Calculated properties

Q: What does r2SCAN+rVV10 give for the etch step (*Ge)(*Si)(*SiCl)GeCl + H(g) → (*Ge)(*Si)GeHCl + *SiCl• (H• breaking the Ge-Si dimer bond, from the Ge side) on (2×1) Si<sub>0.5</sub>Ge<sub>0.5</sub>(100) with one chlorine atom chemisorbed on each atom of the surface dimers (at a site with one Ge that starts bonded to Cl at 2.16, Si at 2.41, Si at 2.47 and Ge at 2.44 Å, whose 2.47 Å bond breaks, 1.22 nm² cell) (remark: its k-points omit Γ, so the gap may be too wide; one random arrangement of the alloy)?
A: The E<sub>HOMO</sub> (slab, before reaction, vs. vacuum) is -6.30 eV and the E<sub>LUMO</sub> − E<sub>vac</sub> of the slab before reaction is -4.82 eV.

Q: What does r2SCAN+rVV10 give for the etch step (*O)3Si(OH) + H2O(g) + H2O(g) → (*O)2Si(OH)2 + *OH + H2O(g) (H2O breaking the Si-O back bond, with a second H2O as the proton's relay) on amorphous SiO2 with 1.4 free OH per nm² (at the Si that starts bonded to O at 1.62, O at 1.63, O at 1.65 and O at 1.66 Å, whose 1.66 Å bond breaks, 1.45 nm² cell) (remark: one patch of a glass that a learned potential made; one site of one small amorphous model; the surface is metastable, as it has a lower form)?
A: The highest occupied energy level of the slab relative to vacuum after the reaction step and removal of any gaseous product is -8.04 eV, the slab LUMO energy vs. vacuum after reaction, with any gas-phase product removed is -2.03 eV and the Δμ per cell along the outward normal (final minus initial surface, any gaseous product removed) is 0.00 e Å.

Q: What does r2SCAN+rVV10 give for the etch step *GaF + HCl(g) → *GaF-Cl + H (on 1 N) (HCl splitting its H-Cl bond) on GaN(10-10) with each surface Ga terminated by one F and each surface N by one H (0.99 nm² cell)?
A: The E<sub>HOMO</sub> (slab, before reaction, vs. vacuum) is -8.09 eV, the E<sub>LUMO</sub> − E<sub>vac</sub> of the slab before reaction is -5.20 eV and the change in outward dipole moment per cell from the initial surface to the transition state is -0.06 e Å.

Q: What does r2SCAN+rVV10 give for the etch step (*Ge)SiH(OH)2 → *GeH + Si(OH)2(g) (Si(OH)2 leaving) on Ge(111), with one H on each top Ge atom (1.25 nm² cell) (remark: its k-points omit Γ, so the gap may be too wide)?
A: The E<sub>HOMO</sub> (slab, before reaction, vs. vacuum) is -5.02 eV, the E<sub>LUMO</sub> − E<sub>vac</sub> of the slab before reaction is -3.53 eV, the highest occupied energy level of the slab relative to vacuum after the reaction step and removal of any gaseous product is -4.69 eV and the slab LUMO energy vs. vacuum after reaction, with any gas-phase product removed is -3.20 eV.

Task: estimate the r2SCAN+rVV10 result for the etch step CHF3(g) → CHF2 (on 1 Al and 1 O) + F (on 1 Al) (CHF3 breaking its C-F bond) on adsorbate-free (1-102) surface of alpha-phase Al<sub>2</sub>O<sub>3</sub> (1.22 nm² cell).
Answer: E<sub>HOMO</sub> (slab, before reaction, vs. vacuum) -6.57 eV, E<sub>LUMO</sub> − E<sub>vac</sub> of the slab before reaction -1.81 eV and change in outward dipole moment per cell from the initial surface to the transition state 0.17 e Å

Task: estimate the r2SCAN+rVV10 result for the reaction SiH2Cl* + H* → SiH2* + HCl(g) (elimination from an adsorbed fragment; the group's Cl leaves with the other site's H) at two bonded surface atoms (Si-SiH2Cl and C-H) on otherwise H-covered 4H-SiC(11-20) (1.07 nm² cell) (remark: its k-points omit Γ, so the gap may be too wide; the reference surface relaxed to a lower form).
Answer: pre-reaction HOMO level of the slab relative to E<sub>vac</sub> -5.94 eV, vacuum-referenced LUMO level of the slab prior to the reaction -2.04 eV and highest occupied level of the slab relative to the vacuum level after the reaction and removal of any gaseous product -5.31 eV

Task: estimate the r2SCAN+rVV10 result for the reaction O-H* + Sn(tBu)(NMe2)3 → O-Sn(tBu)(NMe2)2* + HNMe2 (first ligand exchange) on a-InGaZnO<sub>4</sub> at a surface coverage of 6.9 OH/nm² (1.16 nm² cell) (remark: one patch of a glass that a learned potential made).
Answer: pre-reaction HOMO level of the slab relative to E<sub>vac</sub> -5.87 eV, vacuum-referenced LUMO level of the slab prior to the reaction -4.00 eV and change in outward dipole moment per cell from the initial surface to the transition state 0.41 e Å

Task: estimate the r2SCAN+rVV10 result for the etch step *Al + *NH + HF(g) + HF(g) → *Al-F + *NH-H + HF(g) (HF splitting its H-F bond over Al and NH, with a second HF as the proton's relay) on AlN(10-10), with one F on each top Al and one H on each top N (0.93 nm² cell) (remark: the product has a lower form).
Answer: highest occupied energy level of the slab relative to vacuum after the reaction step and removal of any gaseous product -8.41 eV, slab LUMO energy vs. vacuum after reaction, with any gas-phase product removed -3.18 eV and Δμ per cell along the outward normal (final minus initial surface, any gaseous product removed) 0.07 e Å

Q: What does r2SCAN+rVV10 give for the etch step SF4(g) → F (on 1 Sn) + SF3 (on 1 O) (SF4 breaking its S-F bond) on bare rutile SnO2(110) (1.29 nm² cell) (remark: sensitive to the slab's thickness)?
A: The E<sub>HOMO</sub> (slab, before reaction, vs. vacuum) is -7.83 eV, the E<sub>LUMO</sub> − E<sub>vac</sub> of the slab before reaction is -6.43 eV and the Δμ<sub>⊥</sub> per cell (initial surface → adsorbed products, outward positive) is 0.03 e Å.

Q: What does r2SCAN+rVV10 give for the reaction GaCl(g) → GaCl* (adsorption of a growth species) on clean GaP(110) (1.25 nm² cell) (remark: its k-points omit Γ, so the gap may be too wide)?
A: The pre-adsorption slab HOMO vs. E<sub>vac</sub> is -5.79 eV, the LUMO of the slab before adsorption vs. vacuum is -3.92 eV, the HOMO energy of the slab with the adsorbed molecule vs. vacuum is -5.65 eV and the lowest unoccupied state of the adsorbate-covered slab, relative to E<sub>vac</sub> is -3.84 eV.

Task: estimate the r2SCAN+rVV10 result for the etch step Cl2(g) → Cl (on a further Si and its neighbour Si) + Cl (on the site's own Si), with the surface's Si-Si parted (the first reaction of Cl2 near the Si-Si chain bond of (*Si)(*SiF)2SiF) on fluorine-terminated silicon (110) with one Si-F bond per top-layer atom (1.25 nm² cell) (remark: its k-points omit Γ, so the gap may be too wide).
Answer: E<sub>HOMO</sub> (slab, before reaction, vs. vacuum) -7.02 eV and E<sub>LUMO</sub> − E<sub>vac</sub> of the slab before reaction -5.02 eV

Q: What does r2SCAN+rVV10 give for the etch step (*C)3CF + HF(g) → (*C)2CF2 + *CH (HF breaking the C-C back bond) on F-terminated diamond(111), one F per top-layer C atom (0.88 nm² cell) (remark: its k-points omit Γ, so the gap may be too wide)?
A: The E<sub>HOMO</sub> (slab, before reaction, vs. vacuum) is -8.28 eV and the E<sub>LUMO</sub> − E<sub>vac</sub> of the slab before reaction is -5.20 eV.

Q: What does r2SCAN+rVV10 give for the reaction O-SiH3* + H2O → O-SiH2(OH)* + H2 (co-reactant's ligand exchange; following O-H* + SiH3(NiPr2) → O-SiH3* + HNiPr2; the grafted Si is bonded to two O of the surface) on hydroxylated HfO<sub>2</sub>(-111) of the monoclinic phase, with 2.3 terminal and 2.3 bridging OH groups per nm² (1.31 nm² cell)?
A: The pre-reaction HOMO level of the slab relative to E<sub>vac</sub> is -6.79 eV, the vacuum-referenced LUMO level of the slab prior to the reaction is -2.40 eV, the highest occupied level of the slab relative to the vacuum level after the reaction and removal of any gaseous product is -6.70 eV and the energy of the slab's lowest unoccupied state relative to the vacuum level after reaction and removal of any gas-phase product is -2.17 eV.

Task: estimate the r2SCAN+rVV10 result for the etch step *GeF + *O + HF(g) + HF(g) → *GeF-F + *O-H + HF(g) (HF splitting its H-F bond over GeF and O, with a second HF as the proton's relay) on fluorine-terminated rutile GeO<sub>2</sub>(110), terminal F 5.6 nm⁻², bridging F 5.6 nm⁻² (1.07 nm² cell) (remark: sensitive to the slab's thickness).
Answer: E<sub>HOMO</sub> (slab, before reaction, vs. vacuum) -9.76 eV and E<sub>LUMO</sub> − E<sub>vac</sub> of the slab before reaction -7.01 eV

Task: estimate the r2SCAN+rVV10 result for the reaction N-Ta(NtBu)(NEt2)2* + NH3 + NH3 → N-Ta(NtBu)(NH2)(NEt2)* + HNEt2 + NH3 (co-reactant's ligand exchange; following N-H* + Ta(NtBu)(NEt2)3 → N-Ta(NtBu)(NEt2)2* + HNEt2; the grafted Ta is bonded to one NH of the surface) on β-Si3N4(0001) with 6.0 NH2 and 6.0 NH per nm² (1.50 nm² cell).
Answer: highest occupied level of the slab relative to the vacuum level after the reaction and removal of any gaseous product -4.61 eV, energy of the slab's lowest unoccupied state relative to the vacuum level after reaction and removal of any gas-phase product -0.91 eV and reaction-induced change in the cell's outward surface dipole, with any gaseous byproduct removed, relative to the surface before the step -0.28 e Å

Q: What does r2SCAN+rVV10 give for the reaction O-H* + Ta(NMe2)5 → O-Ta(NMe2)4* + HNMe2 (first ligand exchange) on hydroxylated monoclinic ZrO2(-111), with 4.5 bridging OH per nm² (1.33 nm² cell)?
A: The pre-reaction HOMO level of the slab relative to E<sub>vac</sub> is -6.53 eV, the vacuum-referenced LUMO level of the slab prior to the reaction is -2.10 eV and the change in outward dipole moment per cell from the initial surface to the transition state is 0.15 e Å.